{"compound": "pristine Pt(111)", "system": "HfCl4 adsorbed on a full inhibitor layer of bis(dimethylamino)dimethylsilane (bound by SiMe2(NMe2)2 → SiC6H17N2* + ½ H2; 1.2 per nm²), less one molecule per cell,, 1.67 nm² supercell", "method": "transition-state theory on rev-vdW-DF2//r2SCAN+rVV10", "remark": "not checked against measurements; a better pose may have been missed; with estimated vibrations", "Arrhenius Ea for molecular desorption at 250 °C [eV]": 1.92, "log10(k_des/s⁻¹) for molecular desorption at 150 °C": -5.7, "log10(k_des/s⁻¹) for molecular desorption at 250 °C": -1.3, "log10(k_des/s⁻¹) for molecular desorption at 350 °C": 1.7}
{"compound": "β-Si3N4", "system": "Sn replacing Si, charge -1, spin 1/2, about Cs symmetry, nucleus: Si with 4 N at 1.68 to 1.76 Å, 3.07 Å from the atom with the most spin, mean of 2 alike", "method": "HSE06", "remark": "this charge is never the stable one", "integrated spin magnetization in the atom's Voronoi volume [electrons]": 0.003, "s-orbital spin population in the atom's PAW sphere [electrons]": -0.001, "spin-up minus spin-down p occupation in the atom's PAW sphere [electrons]": -0.001}
{"compound": "an O vacancy in amorphous In-Zn oxide (In:Zn = 5:1)", "system": "174-atom sample no. 7", "method": "HSE06", "remark": "a learned potential made the glass; not checked against measurements; the highest saddle's energy is only estimated; corrected for the glass's own relaxation", "long-range diffusion barrier relative to the most stable site, q = +2 [eV]": 0.84}
{"compound": "amorphous In-Ga mixed oxide with a molar In-to-Ga ratio of 1:1", "system": "In atom (neighbours O at 2.05, 2.09, 2.12, 2.18 and 2.19 Å; nearest metal Ga at 3.12 Å; 4.66 Å from the defect) at an O vacancy (charge +1; the missing O was bonded to 3 Ga; nearest metals Ga at 1.8 Å, Ga at 2.5 Å, Ga at 2.7 Å, In at 3.0 Å and Ga at 3.3 Å)", "method": "r2SCAN", "remark": "a learned potential made the glass; it may ionize in a larger cell; this form is never the stable one in HSE06", "s-orbital spin population in the atom's PAW sphere [electrons]": 0.006, "on-site p spin magnetisation within the PAW radius [electrons]": 0.002, "d spin density integrated over the atom's PAW sphere [electrons]": 0.001}
{"compound": "amorphous TiO2 film surface with an areal OH density of 4.1/nm²", "system": "reaction O-H* + MoF6 → O-MoF5* + HF (with that O pulled off the surface in the product's settled form), 1.46 nm² supercell", "method": "r2SCAN+rVV10", "remark": "an unconfirmed saddle; one patch of a glass that a learned potential made", "QTAIM charge of the reacting Mo atom at the transition state [e]": 3.10, "QTAIM charge of the reacting F atom at the transition state [e]": -0.74}
{"compound": "the gas-phase dissociation GeCl3I → GeCl3 + I", "method": "r2SCAN-D4//ωB97X-D3(BJ)", "remark": "not checked against measurements", "bond dissociation energy (BDE) at 0 K [eV]": 2.43}
{"compound": "gas-phase dissociative ionization e⁻ + MoCp(NO) → MoCp + NO⁺ + 2 e⁻", "method": "B2GP-PLYP-D3(BJ)//ωB97X-D3(BJ)", "remark": "not checked against measurements; a ground state's spin is unsure", "thermochemical onset at 0 K [eV]": 12.59}
{"compound": "thermal ALD of Mo3Si on Si-terminated Mo3Si(110) from MoCl5, then Si2H6", "system": "doses: 10 Pa for 2 s then 100 Pa for 10 s, with 5 s purges", "method": "a mean-field microkinetic model on optB88-vdW//rev-vdW-DF2 (worse than guessing on published processes)", "remark": "this model missed its lab check; some by-products' volatility is assumed; etching; that may be false, as this functional puts deposition too far uphill; the amount may depend on the film's assumed reach", "net Mo growth per cycle at 400 °C [atoms/nm²]": -5.8, "net Si growth per cycle at 400 °C [atoms/nm²]": -1.9}
{"compound": "an O vacancy with added H near the interface of amorphous HfO2 on amorphous InGaZn4O7", "system": "0.2 Å into the amorphous HfO2 from interface 1", "method": "HSE06", "remark": "one site in one model; includes a wider rearrangement of the stack; not checked against measurements", "E_bind of H (isolated-atom reference, positive = stable against loss of the atom), same charge +1 with and without the atom [eV]": 3.55}
{"compound": "Al + Hg system (two neutral atoms in free space)", "system": "most stable electronic state found, E = 0 for the dissociated atoms", "method": "scalar-relativistic r2SCAN", "remark": "not checked against measurements", "pair potential V(r) at r = 0.6 Å [eV]": 853.4, "pair potential V(r) at r = 0.7 Å [eV]": 510.2, "pair potential V(r) at r = 0.8 Å [eV]": 320.1, "pair potential V(r) at r = 0.9 Å [eV]": 204.6, "pair potential V(r) at r = 1 Å [eV]": 130.0, "pair potential V(r) at r = 1.1 Å [eV]": 83.28}
{"compound": "adsorbed Ir monomer on two Ir monolayers grown pseudomorphically on Rh(111)", "method": "r2SCAN+rVV10", "remark": "not checked against measurements; the program warned about an electronic state; functionals disagree on its spin; the slab's magnetism may be an artefact; the added element's arrangement is assumed", "surface migration energy by the hopping mechanism, easiest direction [eV]": 0.309}
{"compound": "Si0.5Ge0.5(100)-2×1 with one H per dimer atom, post-adsorption of 2.4 HCl/nm²", "system": "1.23 nm² surface cell", "method": "r2SCAN+rVV10", "remark": "a rebuilt layer, which a real surface needn't reach; one random arrangement of the alloy", "pre-modification mean Bader charge, lifted surface Si bonded to 3 added Cl [e]": 0.86, "post-modification mean Bader charge, lifted surface Si bonded to 3 added Cl [e]": 2.23, "avg. Si–Ge backbond length, pre-modification (only bonds left intact, raised surface Si with 3 added Cl attached) [Å]": 2.444, "avg. Si–Ge backbond length, post-modification (intact bonds only, raised surface Si with 3 added Cl attached) [Å]": 2.356}
{"compound": "amorphous In-Ga-Zn-O (In:Ga:Zn = 5:1:3)", "system": "In atom (with a share of the trapped electrons; neighbours O at 2.03, 2.23, 2.25, 2.25 and 2.30 Å; nearest metal Zn at 2.79 Å; 2.03 Å from the defect) at an O vacancy (charge 0; the missing O was bonded to 3 In and 1 Zn; nearest metals Zn at 1.6 Å, In at 2.0 Å, In at 2.2 Å, In at 2.4 Å and In at 3.6 Å)", "method": "r2SCAN", "remark": "a learned potential made the glass; it may ionize in a larger cell", "increase in s-electron count within the atomic sphere relative to the same atom without the defect": 0.06}
{"compound": "fluorine incorporated in place of oxygen in an amorphous oxide of In, Ga and Zn in the atomic ratio 4:1:1", "system": "oxygen position formerly bound to one gallium (1.82 Å) and two indium atoms (2.11, 2.17 Å)", "method": "r2SCAN", "remark": "a learned potential made the glass; not checked against measurements; one site in one model; in a larger cell the conduction band may take its electrons", "(+1/-1) defect level below the bottom of the conduction band [eV]": -1.62}
{"compound": "WO2 adsorbed on the Si-terminated (112) surface of tetragonal WSi2", "method": "optB88-vdW//rev-vdW-DF2", "remark": "the same calculation in rev-vdW-DF2 missed its lab check; the surface itself rearranges", "adsorbate binding energy (negative = attractive) [eV]": -5.79, "formation energy referenced to solid W and gas-phase H2O and H2 [eV]": -1.78}
{"compound": "SiH2Cl_ad → SiH2_ad + Cl_ad on δ-Ni2Si (100) (Ni-terminated, axes b < a < c)", "method": "harmonic transition-state theory on RPBE//rev-vdW-DF2", "log10(k1/s⁻¹), forward step, T = 200 °C": 7.4, "log10(k1/s⁻¹), forward step, T = 300 °C": 8.4, "log10(k1/s⁻¹), forward step, T = 400 °C": 9.0, "log10 of the reverse rate coefficient in s⁻¹ per surface site at 300 °C, for unit coverages of the reacting species": 10.7}
{"compound": "N1 Zr1", "space_group": "Fm-3m, No. 225", "system": "self-supporting film (orientation (111), thickness 0.66 nm), conduction along [1-21] at 300 K, 5 layers of atoms, each face ending in zirconium", "method": "r2SCAN", "remark": "not checked against measurements; magnetic here, unlike the bulk, perhaps spuriously", "ballistic conductance per unit width [G₀/nm]": 4.80, "Sharvin conductance per unit area [×10¹⁵ S/m²]": 0.563, "specific ballistic conductance (G/A) divided by its bulk value": 0.497, "ratio of electrical conductivity to that of the bulk for a common constant relaxation time": 0.158, "percentage of ballistic conductance carried by majority-spin electrons [%]": 24}
{"compound": "an isolated pair of neutral He and Si atoms", "system": "lowest electronic state found, spin-unrestricted", "method": "scalar-relativistic r2SCAN", "number of excess majority-spin electrons at a distance of 2 Å": 2, "number of excess majority-spin electrons at a distance of 2.2 Å": 2, "number of excess majority-spin electrons at a distance of 2.4 Å": 2, "number of excess majority-spin electrons at a distance of 2.6 Å": 2}
{"compound": "B substituting for one Cu atom at a depth of 3.7 Å in Cu(110)", "method": "r2SCAN+rVV10 on rescaled rev-vdW-DF2 geometries", "remark": "the same calculation in rev-vdW-DF2 missed its lab check on pure metals; a whole plane shifted sideways, so it may depend on the slab's size", "energy change on replacing one copper atom with boron drawn from gaseous BH3 less 3/2 H2, the removed atom going to solid copper [eV]": 0.78}
{"compound": "Cu1 Si2 Zr1", "space_group": "P4/nmm, No. 129", "system": "relaxed using the r2SCAN functional", "method": "HSE06 + Boltzmann transport with a constant mean free path", "remark": "the same calculation in r2SCAN missed its lab check", "weak-field ordinary Hall coefficient at 295 K with the magnetic field along the a axis [×10⁻¹⁰ m³/C]": 6.64, "normal Hall coefficient at 295 K in a weak magnetic field parallel to c (negative for n-type conduction) [×10⁻¹⁰ m³/C]": 1.89, "ordinary Hall coefficient R0 in the weak-field limit at 295 K, averaged over directions (negative for electron-like carriers) [×10⁻¹⁰ m³/C]": 5.06}
{"compound": "C1 W2", "space_group": "P-31m, No. 162", "system": "Si replacing C, most favorable crystallographically distinct site, rich conditions limited only by the pure elements or spontaneous vacancies, no other intermetallics or compounds included", "method": "PBEsol on r2SCAN geometries", "remark": "not checked against measurements", "solution energy of Si under W-rich conditions, relative to bulk Si [eV]": 3.32, "solution energy of Si under C-rich conditions, relative to bulk Si [eV]": 3.53}
{"compound": "B6 Y1", "space_group": "Pm-3m, No. 221", "system": "relaxed using the r2SCAN functional", "method": "PBEsol + Boltzmann transport with a constant mean free path", "remark": "the same calculation in r2SCAN missed its lab check", "apparent carrier concentration from the magnitude of the mean Hall coefficient at 295 K [×10²² cm⁻³]": 3.12, "Hall mobility μH at 295 K per nanometer of mean free path [cm²/Vs]": 1.29}
{"compound": "amorphous Ga-Zn mixed oxide with a molar Ga-to-Zn ratio of 1:1", "system": "O atom (neighbours Ga at 1.81 Å (which has 4 O), Ga at 1.82 Å (3 O), Zn at 2.00 Å (5 O); 3.13 Å from the defect) at an O vacancy (charge +1; the missing O was bonded to 2 Ga and 1 Zn; nearest metals Ga at 1.9 Å, Zn at 2.2 Å, Ga at 2.9 Å, Ga at 3.0 Å and Ga at 3.6 Å)", "method": "r2SCAN", "remark": "not checked against measurements; a learned potential made the glass; this form is never the stable one in HSE06", "Fermi contact coupling A_iso of ¹⁷O [MHz]": -35.5, "¹⁷O HFC tensor principal value of least magnitude [MHz]": -17.2, "¹⁷O HFC tensor principal value of intermediate magnitude [MHz]": -17.5, "largest-magnitude ¹⁷O A-tensor principal component [MHz]": -71.9}
{"compound": "Zn(C2H5)F* → Zn(C2H5)* + F* on Mo(110)", "method": "harmonic transition-state theory on rev-vdW-DF2", "remark": "this method missed its lab check on barriers; no saddle, as the path falls straight to the products", "log10 of the reverse rate coefficient in s⁻¹ per surface site at 300 °C, for unit coverages of the reacting species": 8.5, "base-10 logarithm of the reactive sticking coefficient at 300 °C": 0.0}